Calculated properties

| compound | symmetry | theory | modulus of rigidity [GPa] | modulus of elasticity [GPa] |
|---|---|---|---|---|
| Ba2Cu3Ge5 | Ibam | r²SCAN | 38 | 97 |